Computed values

[DFT (r2SCAN)] MgTeO4 (space group P21/c): EST (hole) = 0.51 eV, hole polaron level depth (ε_pol − E_VBM) = 1.65 eV
[DFT (r2SCAN)] Mg2CdZn2S5 (space group I-4m2) (remark: no self-trapped carrier was found): EST (hole) = 0.00 eV
[DFT (r2SCAN)] NaNbO3 (space group R3c): EST (hole) = 0.59 eV, hole polaron level depth (ε_pol − E_VBM) = 1.72 eV
[r²SCAN+rVV10] Cd2ZnTe3 (space group Cc) (remark: no self-trapped carrier was found): EST (hole) = 0.00 eV
[DFT (r2SCAN)] BaZr(BO3)2 (space group R-3): EST (hole) = 0.74 eV, hole polaron level depth (ε_pol − E_VBM) = 2.06 eV, STH level depth on oxygen = 2.06 eV
[r²SCAN+rVV10] AlI3Cl6 (space group P-1): EST (hole) = 0.182 eV, hole polaron level depth (ε_pol − E_VBM) = 0.39 eV
[DFT (r2SCAN)] Mg2ZnO3 (space group I4/mmm): EST (hole) = 0.15 eV, hole polaron level depth (ε_pol − E_VBM) = 1.43 eV
[DFT (r2SCAN)] In2GeSe (space group I-42d) (remark: no self-trapped carrier was found): EST (hole) = 0.00 eV